Calculated properties

Calculations on rhombohedral Al15La2Mg2 (space group R-3m, rhombohedral) with DFT-r2SCAN yield an interband ε2 (3 eV) of 15 and an interband ε2 (5 eV) of 3.9.

With DFT-r2SCAN, we obtain for cubic O6PtSr2Y (space group Fm-3m, cubic) an interband ε2 (3 eV) of 0.11 and an interband ε2 (5 eV) of 3.0.